Calculated properties

[LAK on r²SCAN geometries] amorphous indium zinc oxide with an atomic In:Zn ratio of 5:1, O atom (bonded to 2 In and 1 Zn at 1.89 to 2.09 Å), defect-free, quenched sample 5 (remark: such values missed their lab check; a learned potential made the glass): oxygen-17 quadrupolar coupling C_Q = 4.87 MHz
[r2SCAN] amorphous InGaZnO4 (cooled at 270 K/ps), O atom (bonded to 2 Ga; 3.70 Å from the defect) at an O vacancy with one H 2.7 Å away (charge -1; as H on metal; the missing O was bonded to 1 In, 1 Ga and 1 Zn; the metals nearest to the vacant site are In at 1.3 Å, Ga at 1.6 Å, Zn at 2.7 Å, In at 3.1 Å and Ga at 3.4 Å) (remark: such values missed their lab check; a learned potential made the glass; metals trap two of the electrons, and in HSE06 such forms are almost never as stable as charge +1): oxygen-17 quadrupolar coupling C_Q = -5.36 MHz, asymmetry ηQ of the quadrupole coupling tensor = 0.83
[HSE06 on r²SCAN geometries] amorphous indium gallium zinc oxide with an atomic ratio of In:Ga:Zn = 2:1:2, O atom (bonded to 2 In, 1 Ga and 1 Zn; to 2 In and 1 Ga without the defect; 3.61 Å from the defect) at an O vacancy holding one H (charge -1; as H on metal; the missing O was bonded to 3 In and 1 Zn; nearest metals In at 1.8 Å, In at 2.2 Å, Zn at 2.2 Å, In at 2.3 Å and Zn at 3.7 Å) (remark: such values missed their lab check; a learned potential made the glass; it may ionize in a larger cell; metals trap two of the electrons, and in HSE06 such forms are almost never as stable as charge +1): oxygen-17 quadrupolar coupling C_Q = 2.99 MHz
[r²SCAN with semicore states] amorphous indium zinc oxide with an atomic In:Zn ratio of 1:2, O atom (bonded to 4 Zn at 1.90 to 2.00 Å), defect-free, quenched sample 7 (remark: such values missed their lab check; a learned potential made the glass; the sign means little, as η is near 1): oxygen-17 quadrupolar coupling C_Q = -1.39 MHz
[LAK on r²SCAN geometries] amorphous indium gallium zinc oxide with an atomic ratio of In:Ga:Zn = 10:1:1, O atom (bonded to 3 In and 1 Zn; 2.63 Å from the defect) at an O vacancy holding two H (charge 0; as two H on metals; the missing O was bonded to 3 In and 1 Ga; nearest metals Ga at 1.8 Å, In at 2.3 Å, In at 2.4 Å, In at 2.5 Å and In at 3.6 Å) (remark: such values missed their lab check; a learned potential made the glass; includes a lasting rearrangement of the glass): oxygen-17 quadrupolar coupling C_Q = 1.62 MHz
[LAK on r²SCAN geometries] amorphous In-Ga-Zn oxide (In:Ga:Zn = 5:1:3), O atom (bonded to 2 In and 2 Zn; to 1 In and 2 Zn without the defect; 2.61 Å from the defect) at an O vacancy with one H 3.7 Å away (charge +1; as H on metal; the missing O was bonded to 3 In and 1 Zn; the metals nearest to the vacant site are Zn at 1.6 Å, In at 2.1 Å, In at 2.6 Å, Zn at 3.0 Å and In at 3.0 Å) (remark: such values missed their lab check; a learned potential made the glass): oxygen-17 quadrupolar coupling C_Q = -2.07 MHz
[r2SCAN] amorphous indium gallium zinc oxide with an atomic ratio of In:Ga:Zn = 1:1:4, O atom (bonded to 1 In, 1 Ga and 2 Zn; 3.64 Å from the defect) at an O vacancy (charge +2; the missing O was bonded to 1 In, 1 Ga and 2 Zn; nearest metals Zn at 2.1 Å, Zn at 2.3 Å, Ga at 2.3 Å, In at 2.6 Å and Ga at 2.9 Å) (remark: such values missed their lab check; a learned potential made the glass; the sign means little, as η is near 1): oxygen-17 quadrupolar coupling C_Q = -2.40 MHz, asymmetry ηQ of the quadrupole coupling tensor = 0.90
[HSE06 on r²SCAN geometries] amorphous indium gallium zinc oxide with an atomic ratio of In:Ga:Zn = 1:4:1, O atom (bonded to 3 Ga; 1.99 Å from the defect) at an O vacancy holding one H (charge -1; as H on metal; the missing O was bonded to 1 In and 3 Ga; nearest metals Ga at 1.8 Å, Ga at 2.0 Å, In at 2.5 Å, Ga at 2.5 Å and Ga at 3.1 Å) (remark: such values missed their lab check; a learned potential made the glass; metals trap two of the electrons, and in HSE06 such forms are almost never as stable as charge +1): oxygen-17 quadrupolar coupling C_Q = 5.33 MHz